Calculated properties

With HSE06 ΔSCF on r2SCAN geometries, we obtain for the nearest metal to an H on metal at an O vacancy holding one H (charge +1) in amorphous In-Ga-Zn oxide (In:Ga:Zn = 3:1:1) (remark: not checked against measurements; a learned potential made the glass) a dispersion (1 s.d.) of zinc 2p core-level shifts among the 6 such sites occupied by zinc of 0.26 eV.